* ZnFeF5·2H2O (space group Imma, orthorhombic): r²SCAN+U rms displacement at 298 K (Zn, a) 0.089 Å, rms displacement at 298 K (Zn, b) 0.099 Å, rms displacement at 298 K (Zn, c) 0.104 Å, rms displacement at 298 K (Fe, a) 0.073 Å, rms displacement at 298 K (Fe, b) 0.078 Å, rms displacement at 298 K (Fe, c) 0.094 Å
* Ca2WO5 (space group C2): r²SCAN rms displacement at 298 K (O, a) 0.095 Å, rms displacement at 298 K (O, b) 0.113 Å, rms displacement at 298 K (O, c) 0.094 Å
* α-BP3N6: r²SCAN rms displacement at 298 K (N, a) 0.061 Å, rms displacement at 298 K (N, b) 0.061 Å, rms displacement at 298 K (N, c) 0.065 Å
* Ag6GeO4(SeO4) (space group I41/amd, tetragonal): r²SCAN rms displacement at 298 K (Ag, c) 0.119 Å, rms displacement at 298 K (Ag, perpendicular to c) 0.119 Å, rms displacement at 298 K (Ge, c) 0.089 Å, rms displacement at 298 K (Ge, perpendicular to c) 0.088 Å, rms displacement at 298 K (Se, c) 0.093 Å, rms displacement at 298 K (Se, perpendicular to c) 0.091 Å
* SrCaMnGaO5 (space group C2): r²SCAN+U rms displacement at 298 K (O, a) 0.087 Å, rms displacement at 298 K (O, b) 0.088 Å, rms displacement at 298 K (O, c) 0.087 Å
* Mo3Te4 (space group R-3, rhombohedral): r²SCAN rms displacement at 298 K (Mo, c) 0.086 Å, rms displacement at 298 K (Mo, perpendicular to c) 0.094 Å, rms displacement at 298 K (Te, c) 0.101 Å, rms displacement at 298 K (Te, perpendicular to c) 0.109 Å
* ZnIrTaO6 (space group P42nm, tetragonal): r²SCAN rms displacement at 298 K (Zn, c) 0.067 Å, rms displacement at 298 K (Zn, perpendicular to c) 0.084 Å, rms displacement at 298 K (Ir, c) 0.049 Å, rms displacement at 298 K (Ir, perpendicular to c) 0.053 Å, rms displacement at 298 K (Ta, c) 0.066 Å, rms displacement at 298 K (Ta, perpendicular to c) 0.061 Å
* K2SnO3 (space group Pnma, orthorhombic): r²SCAN rms displacement at 298 K (K, a) 0.141 Å, rms displacement at 298 K (K, b) 0.123 Å, rms displacement at 298 K (K, c) 0.130 Å, rms displacement at 298 K (Sn, a) 0.070 Å, rms displacement at 298 K (Sn, b) 0.091 Å, rms displacement at 298 K (Sn, c) 0.093 Å
* SrCaZn2F8 (space group I-4): r²SCAN rms displacement at 298 K (Sr, c) 0.089 Å, rms displacement at 298 K (Sr, perpendicular to c) 0.100 Å, rms displacement at 298 K (Ca, c) 0.093 Å, rms displacement at 298 K (Ca, perpendicular to c) 0.104 Å, rms displacement at 298 K (Zn, c) 0.134 Å, rms displacement at 298 K (Zn, perpendicular to c) 0.101 Å
* MnFeF5·2H2O (space group Imma, orthorhombic): r²SCAN+U rms displacement at 298 K (Mn, a) 0.090 Å, rms displacement at 298 K (Mn, b) 0.100 Å, rms displacement at 298 K (Mn, c) 0.110 Å, rms displacement at 298 K (Fe, a) 0.076 Å, rms displacement at 298 K (Fe, b) 0.081 Å, rms displacement at 298 K (Fe, c) 0.097 Å
* Mn2InCr3Se8 (space group R-3m, rhombohedral): r²SCAN rms displacement at 298 K (Se, c) 0.093 Å, rms displacement at 298 K (Se, perpendicular to c) 0.091 Å
* WFe2 (space group P63/mmc): r²SCAN rms displacement at 298 K (W, c) 0.061 Å, rms displacement at 298 K (W, perpendicular to c) 0.060 Å, rms displacement at 298 K (Fe, c) 0.058 Å, rms displacement at 298 K (Fe, perpendicular to c) 0.058 Å